Calculated properties

According to PET-OMAD-S (machine-learned potential), InPbTe2 [R-3m] has a Hill shear modulus of 17.89 GPa, a Hill-averaged Young's modulus of 47.23 GPa, a second-order elastic constant C11 of 62.44 GPa, a second-order elastic constant C12 of 29.28 GPa, a second-order elastic constant C13 of 37.11 GPa and a second-order elastic constant C33 of 62.62 GPa.